DFT results

LDA run on Ba3SrN2Br2 (space group No. 6) finished: volume = 26.4 Å³/atom